Ru2CrGe [Fm-3m]; r2SCAN meta-GGA; ΔEf: -0.30 eV atom⁻¹
tantalum sulfide Ta3S2 [I4/mmm]; vdW-DF-cx; ΔEf: -0.71 eV atom⁻¹
TiNb2O6 [Pmn21]; HSEsol; ΔEf: -2.90 eV atom⁻¹
PdAg2 intermetallic [C2/m]; r2SCAN+rVV10; ΔEf: -0.07 eV atom⁻¹
Zn9Mn3(PO4)8 [P-1]; r2SCAN+U; ΔEf: -2.28 eV atom⁻¹
sodium titanium fluoride Na2TiF6 [P321]; HSE06 hybrid DFT; ΔEf: -3.37 eV atom⁻¹
lithium strontium hafnium fluoride Li2SrHfF8 [I-4], spin polarisation off; r2SCAN+U; ΔEf: -3.86 eV atom⁻¹
orthorhombic InS [Pnnm]; r2SCAN+rVV10; ΔEf: -0.71 eV atom⁻¹; vs experiment: formation enthalpy -138.1 kJ/mol (298.15 K)